First-principles data

We ran rev-vdW-DF2 on a neutral vacancy on the Hf sublattice (VHf) in Ge1 Hf1 Pd1 in P6₃mc (36-atom supercell, elemental reference states) (remark: doubtful: it includes the strain energy of another functional's geometry) and found that its E_form is 2.81 eV.
When Cl substituting for Te (site 7 of 8) in Cd3Zn5Te8 in P1 (1 in 16) is calculated with HSE06, the calculated largest spacing between adjacent energy levels near the Fermi level is 1.484 eV and the calculated E_gap (HOMO-LUMO) is 0.000 eV.